Computed values

Compound, Space group, System, Method, Shortest P-Cu distance [Å], Displacement of P off the lattice site [Å]
Cu, "Fm-3m, #225", "pair of substitutional Ag and P atoms on the Cu sublattice, 108-site cell, d_pair = 3.61 Å, site-to-site distance 3.57 Å, 4 host neighbors in common", DFT-r2SCAN, 2.52, 0.01